At the BLYP level, Fe2Co3Pt (P4mm) shows a density of states N(E) averaged over approximately E_F ± 0.2 eV of 1.120 states/eV per atom, a spin polarization near E_F of -73.85 % and a maximum atom-resolved spin moment of 2.733 Bohr magnetons. According to HISS, B2 CoGa has a density of states N(E) averaged over approximately E_F ± 0.2 eV of 0.241 states/eV per atom and a ⟨v_F⟩ of 3.768 10⁵ m/s. According to DFT-PBEsol, CGeSn4 (Cm) (at 1.5 GPa) has a density of states N(E) averaged over approximately E_F ± 0.2 eV of 0.141 states/eV per atom. According to r2SCAN+SOC, BiGa3InP3 (R3m) has a density of states N(E) averaged over approximately E_F ± 0.2 eV of 0.064 states/eV per atom. According to rev-vdW-DF2, S3TaTeW (P3m1) has a density of states N(E) averaged over approximately E_F ± 0.2 eV of 0.454 states/eV per atom. According to DFT (LDA), HfSSe3W (P3m1) has a density of states N(E) averaged over approximately E_F ± 0.2 eV of 0.225 states/eV per atom. At the MS-B86bl level, CaGaNiSr (R3m) shows a density of states N(E) averaged over approximately E_F ± 0.2 eV of 0.835 states/eV per atom and a ⟨v_F⟩ of 4.009 10⁵ m/s. At the mBEEF level, Cr4N (Cmmm) shows a density of states N(E) averaged over approximately E_F ± 0.2 eV of 1.109 states/eV per atom. At the DFT-PBEsol level, disilicon carbide (I-4m2) (on the lattice of Ge2C) shows a density of states N(E) averaged over approximately E_F ± 0.2 eV of 0.094 states/eV per atom. At the HSEsol level, CrB-type tantalum monoboride (-0.8% biaxial strain in the (001) plane) shows a density of states N(E) averaged over approximately E_F ± 0.2 eV of 0.181 states/eV per atom, a ⟨v_F⟩ of 7.561 10⁵ m/s, an E(ε) − E(0) of 2.939 meV per atom and an average in-plane stress (tensile positive) of -5.510 GPa. According to optB88-vdW, HLiPt (P4/mmm) has a density of states N(E) averaged over approximately E_F ± 0.2 eV of 0.140 states/eV per atom, a Drude plasma energy ħω_p averaged over directions of 6.138 eV, an unscreened plasma energy in the basal plane of 6.534 eV, an ω_p ∥ c of 5.258 eV, an orientationally averaged ρλ figure of merit of 14.07 10⁻¹⁶ Ω m² and an ab-plane ρ × λ of 13.32 10⁻¹⁶ Ω m². At the hybrid DFT (HSE06) level, Co2CuNb (Fm-3m) (+1.5% biaxial strain in the (001) plane, other dimensions held) shows a density of states N(E) averaged over approximately E_F ± 0.2 eV of 0.169 states/eV per atom, a ⟨v_F⟩ of 3.683 10⁵ m/s, an E(ε) − E(0) of 8.095 meV per atom and an average in-plane stress (tensile positive) of 6.853 GPa. At the DFT (r2SCAN) level, RhAsTe (Pmn21) shows a density of states N(E) averaged over approximately E_F ± 0.2 eV of 0.095 states/eV per atom, a G_Hill of 71.90 GPa, a Hill-averaged Young's modulus of 180.8 GPa, a VRH Poisson's ratio of 0.258, a v_L (polycrystal) of 5.177 km/s and a transverse wave speed c_T in a polycrystalline solid of 2.958 km/s. At the vdW-DF3-opt1 level, GaIr2Y2 (Immm) shows a density of states N(E) averaged over approximately E_F ± 0.2 eV of 0.556 states/eV per atom. At the optB86b-vdW level, GeZn (P-1) (on the lattice of AlGe) shows a density of states N(E) averaged over approximately E_F ± 0.2 eV of 0.503 states/eV per atom and a ⟨v_F⟩ of 6.847 10⁵ m/s. At the DFT (r2SCAN) level, V3Nb5 (P4/mmm) shows a density of states N(E) averaged over approximately E_F ± 0.2 eV of 1.604 states/eV per atom.